Simulation summary

MgCdGe2Bi2As2 [No. 5]; PBEsol; energy of mixing from MgCdGe2As4 and MgCdGe2Bi4 in the I-4 structure: 25.68 meV/atom